Calculated properties

PBEsol gives the (100) surface of YZn2Ga2 in I4/mmm (12.1 Å film) a density of states within about 0.2 eV of the Fermi level of 0.374 states/eV per atom.